## CsRbSr2Bi2 (P4mm)
DFT-LDA results
volume: 45.0 Å³/atom

## Zr3Pd4P4 (I-42m)
MS1 results
volume: 17.2 Å³/atom